Task: estimate the MACE-MPA-0 (machine-learned potential) result for NbAu2Zn [Fm-3m, #225].
Answer: average volume per atom 17.4 Å³/atom

Q: What does PBEsol give for AgTlO2 [R-3m, #166] (under biaxial strain of +1.2% in the (11-20) plane)?
A: The average volume per atom is 16.3 Å³/atom.

Task: estimate the SevenNet-0 (machine-learned potential) result for NbWGe2Si2 [C2/m, #12] (2.5 GPa).
Answer: average volume per atom 15.0 Å³/atom

Task: estimate the r2SCAN result for MoCo3Si4 [R3, #146] (under biaxial strain of +1.5% in the (10-10) plane).
Answer: average volume per atom 12.0 Å³/atom